DFT results

We ran PBEsol on the (11-20) surface of ZnSiN2 (R-3m) (4.2 Å film) and found that its γ_surf is 2.62 J m⁻².